First-principles data

We ran r2SCAN+rVV10 on an O atom (in CH2O; bonded to C, and to Si of the surface; accepting an H bond from O) of reacted HCHO (turned into CH3O2 (with OH from the slab, on Si)) on α-quartz SiO2(0001) with 9.7 geminal silanols per nm² (coverage 0.70 per nm²) (remark: other products may be lower) and found that its O–C bond length is 1.44 Å, its O–Si bond length to the surface is 1.64 Å, its H···A hydrogen-bond length (accepted from O) is 1.70 Å and its height along the surface normal, measured from the adsorbate-free slab's topmost heavy atom is 0.2 Å.